DFT results

DFT (r2SCAN) predicts that an O vacancy with added N near the interface of amorphous Al2O3 on amorphous InGa3Zn2O8 (5.2 Å into the amorphous Al2O3 from interface 1) (remark: one site in one model; includes a wider rearrangement of the stack; the same calculation in HSE06 missed its lab check) has a (+3/+1) charge transition level above the VBM of amorphous InGa₃Zn₂O₈ of 0.71 eV and a (+2/0) charge transition level above the VBM of amorphous InGa₃Zn₂O₈ of 0.74 eV.
r2SCAN ΔSCF gives an O atom (of a hydroxyl; neighbours Ga at 2.05 Å (which has 5 O), In at 2.20 Å (6 O), In at 2.47 Å (5 O); H at 1.000 Å; 1.0 Å from the defect) at interstitial H (charge +1; as a hydroxyl; nearest metals Ga at 2.4 Å, In at 2.6 Å, In at 2.7 Å, In at 2.9 Å and In at 3.1 Å) in amorphous In-Ga oxide (In:Ga = 3:1) (remark: a learned potential made the glass; without the cell's charged background, about 0.2 eV higher per unit of positive charge) an oxygen 1s core-level binding energy minus its mean value in the film without defects of 1.21 eV.